With optB88-vdW, we obtain for PbGe2Cl6 (space group C2/m) (-1% uniaxial strain along [100]) an electron effective mass of 0.51 m_e.
With r2SCAN+D3(BJ), we obtain for C10H14MgN4O8 (space group P-1) (remark: doubtful) an electron effective mass of 3.24 m_e.
Calculations on AgGaP2Se6 (space group P-31c) with r2SCAN+D3(BJ) yield an electron effective mass of 0.22 m_e.
Calculations on LaVSe4 (space group I41/a) with DFT (r2SCAN) yield an electron effective mass of 1.73 m_e.
With DFT (r2SCAN), we obtain for MgVS2 (space group C2/m) an electron effective mass of 1.04 m_e.
With HSE06+D3(BJ), we obtain for C10H8As3O6V (space group C2) an electron effective mass of 0.96 m_e.
Calculations on Sr2AuAsO6 (space group C2/m) ((010) in-plane biaxial strain of +1.5%) with LMBJ yield an electron effective mass of 2.74 m_e.
With r2SCAN+rVV10, we obtain for ordered SnSe0.5Te0.5 (space group Cm) (same cell size and shape as Pb2SeTe) an electron effective mass of 0.22 m_e.
Calculations on Pb4O2TeSe (space group Amm2) with DFT (r2SCAN) yield an electron effective mass of 0.43 m_e.
Calculations on BaMgYTaO6 (space group F-43m) with hybrid DFT (HSE06) yield an electron effective mass of 0.69 m_e.
With hybrid DFT (HSE06), we obtain for AgAlS2 (space group P3m1) (+3% shear strain between [1-100] and [0001]) an electron effective mass of 0.22 m_e.
Calculations on rhombohedral BiFeO3 (space group R3c) ((11-20) in-plane biaxial strain of +2%) with DFT (r2SCAN) yield an electron effective mass of 4.66 m_e.
With WC, we obtain for Pb2Hf2ZrO8 (space group C2/m) (pressurized to 15 GPa) (remark: doubtful) an electron effective mass of 1.09 m_e.
With DFT (r2SCAN), we obtain for Rb4AuH3 (space group Fmmm) an electron effective mass of 0.40 m_e.
Calculations on C2H8Cl2N4Se2Zn (space group P-1) with HSE06+D3 (remark: doubtful) yield an electron effective mass of 1.81 m_e.
Calculations on BaSiS3 (space group C2/m) with hybrid DFT (HSE06) yield an electron effective mass of 0.69 m_e.
Calculations on YLuSi2O7 (space group C2) with mBJ yield an electron effective mass of 1.97 m_e.
Calculations on corundum-type Mg4Ta2O9 (space group P-3c1) ((0001) in-plane biaxial strain of +1.5%) with DFT (PBEsol) yield an electron effective mass of 0.93 m_e.
Calculations on keatite (SiO2) (space group P43212) (under uniaxial strain of -4.5% in the [110] direction, other dimensions fixed) with DFT (PBEsol) yield an electron effective mass of 0.54 m_e. As measured, SiO2 (amorphous) has an electron mass of 0.5 m_e (film, tunnelling effective mass, thermally grown thin oxide, Fowler-Nordheim tunnelling).
Calculations on LiLuH4 (space group I41/a) with DFT (PBEsol) yield an electron effective mass of 0.48 m_e.
With DFT (r2SCAN), we obtain for SrCaY4O8 (space group F-43m) (-1.6% biaxial strain in the (001) plane) an electron effective mass of 0.47 m_e.
Calculations on MgZnMo2O8 (space group P2) ([010]–[001] shear strain: +2.25%) with DFT (PBEsol) yield an electron effective mass of 1.42 m_e.
With rev-vdW-DF2, we obtain for TeSO4 (space group C2/c) (at 4 GPa) (remark: doubtful) an electron effective mass of 1.09 m_e.
With DFT (LDA), we obtain for Zn2Cd2S2SeTe (space group Amm2) an electron effective mass of 0.09 m_e.
Calculations on IrSF (space group P3m1) with r2SCAN+rVV10 (remark: doubtful) yield an electron effective mass of 1.21 m_e.
Calculations on Cu2AlBS4 (space group P1) with DFT (r2SCAN) (remark: doubtful) yield an electron effective mass of 0.71 m_e.
Calculations on LiLuNiPb (space group F-43m) with DFT (r2SCAN) yield an electron effective mass of 0.61 m_e.
With SCAN, we obtain for Pb3HgS4 (space group P1) an electron effective mass of 0.29 m_e.
Calculations on ordered Cd0.625Hg0.375S (space group P3m1) ((11-20) in-plane biaxial strain of +0.8%) with DFT (r2SCAN) yield an electron effective mass of 0.09 m_e.
Calculations on C20H12As4S4 (space group C2/c) with r2SCAN+D3(BJ) (remark: doubtful) yield an electron effective mass of 2.11 m_e.
Calculations on C10H8N2Te2 (space group P21/c) with r2SCAN+D3(BJ) yield an electron effective mass of 1.93 m_e.
Calculations on KCdCO3F (space group P-6m2) (at 3 GPa) with DFT (PBEsol) yield an electron effective mass of 0.41 m_e.